A freestanding sheet of Mo1 Te2 (+4.5% uniaxial strain in its plane, at right angles to a shortest lattice vector) was studied in HSE06@PBE, where its electron affinity equals 3.50 eV.

Within HSE06, a freestanding sheet of In1 S1 (+1.6% uniaxial strain in its plane, at right angles to a shortest lattice vector, other dimensions held) is found to have an electron affinity of 4.39 eV.

A freestanding sheet of B1 N1 (+2% biaxial strain in its plane) was studied in HSE06@PBE, where its electron affinity equals 1.00 eV.

Within PBE, a sheet of InAlO3 (on the lattice of GaAlO3) (remark: doubtful) is found to have an electron affinity of 7.69 eV.

Within RPBE, a sheet of InCl is found to have an electron affinity of 2.13 eV.

A freestanding sheet of Ga1 Te1 was studied in HSE06, where its electron affinity equals 3.61 eV.

A freestanding sheet of Se1 Te1 W1 was studied in PBE (remark: doubtful), where its electron affinity equals 3.92 eV.

A freestanding sheet of S2 Zr1 was studied in MS2, where its electron affinity equals 5.23 eV.